Simulation summary

At the MACE-MPA-0 (machine-learned potential) level, Zn3Mg5La2 (space group C2) (remark: without LO-TO splitting) shows a highest optical phonon frequency at Γ of 279 cm-1.
According to r²SCAN, CdInLaTeSe2 (space group Pm) has an effective mass of electrons of 0.33 m0.
According to GGA-PBEsol, Al4SbAs3 (space group Amm2) has a lowest zone-center optical phonon frequency (negative if imaginary) of 52.72 cm-1.
At the GGA-PBEsol level, MnCr2ZrO8 (space group Cm) shows a maximum spin magnetic moment on a single atom of 2.459 Bohr magnetons.
At the HSE level, Zr2MnS4 (space group Fd-3m) (spins ferromagnetic) shows a near-Fermi-level density of states (DOS, window half-width ≈ 0.4 eV) of 0.372 states/eV per atom, a spin polarization around the Fermi energy of -7.68 % and a maximum spin magnetic moment on a single atom of 4.277 Bohr magnetons.
According to rVV10, SiBi4Se7 (space group P-3m1) has an arithmetic mean of the Voigt and Reuss shear moduli of 23.75 GPa, an aggregate Young's modulus Y (VRH) of 59.40 GPa, a C11 of 84.13 GPa, a C12 of 23.31 GPa and a C13 of 25.54 GPa.
According to HSE, Zn3HgSn3S7 (space group R3m) has an enthalpy of formation of -0.44 eV/atom.
At the GGA-PBEsol level, V3Hf3GeSi2 (space group P-62m) shows a lowest zone-center optical phonon frequency (negative if imaginary) of 110.5 cm-1.
At the r²SCAN+D4 level, Ca2AlO4 (space group I4/mmm) (remark: doubtful: it includes the strain energy of another functional's geometry) shows an enthalpy of formation of -3.04 eV/atom.
At the rev-vdW-DF2 level, MnS2 (space group P-3m1) shows a magnetic moment of 0.94 μB per atom.
At the r²SCAN level, Ni2CuMg5O8 (space group P4/mmm) (remark: doubtful) shows an average volume per atom of 9.2 A^3/atom.
At the MACE-MPA-0 (machine-learned potential) level, In2Au5Ag (space group Pmm2) shows a lowest zone-center optical phonon frequency (negative if imaginary) of 37.07 cm-1.